We ran r2SCAN on In3Zr10Sb3 (#189) and found that its bulk modulus is 110 GPa.
We ran r2SCAN on Co2KSe2 (#139) and found that its bulk modulus is 42 GPa.